DFT results

## In2Se (indium selenide) (Fmm2, No. 42)
DFT (r2SCAN) results
average DOS within approximately ±0.2 eV of the Fermi level: 0.236 states/eV per atom
mean Fermi velocity ⟨vF⟩: 6.998 10⁵ m/s

## Ag2CeN2 (silver cerium nitride) (P-3m1, No. 164)
r²SCAN+D4 results
average DOS within approximately ±0.2 eV of the Fermi level: 0.108 states/eV per atom

## La-Bi compound LaBi (P4/mmm, No. 123), pressurized to 6 GPa
DFT (r2SCAN) results
average DOS within approximately ±0.2 eV of the Fermi level: 0.375 states/eV per atom

## WMo2ReS8 (tungsten molybdenum rhenium sulfide), atomically thin sheet, uniaxial strain of -2% parallel to the shortest primitive vector
r²SCAN+rVV10 results
average DOS within approximately ±0.2 eV of the Fermi level: 0.435 states/eV per atom

## Sr2CoSbO6 (I4/m)
DFT (LDA) results
remark: not the ground state
average DOS within approximately ±0.2 eV of the Fermi level: 0.436 states/eV per atom
spin polarization near EF: -25.97 %
largest atomic spin magnetic moment: 0.208 μB

## Sc-Mg-Zn-Ga compound Sc4MgZnGa2 (P4/mmm, No. 123)
r²SCAN-L results
average DOS within approximately ±0.2 eV of the Fermi level: 0.702 states/eV per atom

## VReSe3Te (Pm), -3% biaxial strain in the (001) plane
vdW-DF results
average DOS within approximately ±0.2 eV of the Fermi level: 0.378 states/eV per atom

## Ti-Pd-Au compound TiPd3Au2 (Cmmm, No. 65)
DFT (LDA) results
average DOS within approximately ±0.2 eV of the Fermi level: 0.488 states/eV per atom

## Al2GaP2As (I4mm, No. 107), +1.5% equibiaxial strain in (110), other strain components zero
hybrid DFT (HSE06) results
average DOS within approximately ±0.2 eV of the Fermi level: 0.325 states/eV per atom

## Ta2MoCrN4 (tantalum molybdenum chromium nitride) (P-6m2, No. 187)
DFT (r2SCAN) results
average DOS within approximately ±0.2 eV of the Fermi level: 0.437 states/eV per atom

## V-Mn-Al compound VMnAl2 (P4/mmm, No. 123), ε_biax = -1.5% in the (001) plane
hybrid DFT (HSE06) results
average DOS within approximately ±0.2 eV of the Fermi level: 0.339 states/eV per atom
spin polarization near EF: -29.95 %
largest atomic spin magnetic moment: 3.365 μB

## Hf-Mo compound Hf4Mo (Fmmm, No. 69)
vdW-DF-cx results
average DOS within approximately ±0.2 eV of the Fermi level: 1.429 states/eV per atom

## Y-Ni-Al-Sn compound YNiAl4Sn2 (R-3m, No. 166)
mBEEF results
average DOS within approximately ±0.2 eV of the Fermi level: 0.205 states/eV per atom

## PtAg3 (Pm-3m)
r²SCAN-L results
average DOS within approximately ±0.2 eV of the Fermi level: 0.263 states/eV per atom
mean Fermi velocity ⟨vF⟩: 9.138 10⁵ m/s

## YCuSi (yttrium copper silicide) (P4/nmm, No. 129), pressurized to 3 GPa
DFT (PBEsol) results
average DOS within approximately ±0.2 eV of the Fermi level: 0.388 states/eV per atom

## Pt-Ni-Cu-Ru compound PtNi2CuRu4 (P4mm, No. 99)
vdW-DF-cx results
average DOS within approximately ±0.2 eV of the Fermi level: 1.267 states/eV per atom